First-principles data

Compound; Case; Method; Remark; Net Ir growth per cycle (100 °C) [atoms/nm²]
thermal ALD of Ir on Ir(111) from Ir(Me-amd)(CO)2, then HCHO; doses: 10 Pa for 2 s then 100 Pa for 10 s, with 5 s purges, Me-amd: N,N'-dimethylacetamidinate; a mean-field microkinetic model on RPBE//rev-vdW-DF2 (worse than guessing on published processes); "this model missed its lab check; the model has no sink for the precursor's carbon, so any that stays limits growth; no growth of Ir, with solid C favoured; that may be false, as this functional puts deposition too far uphill"; 0.00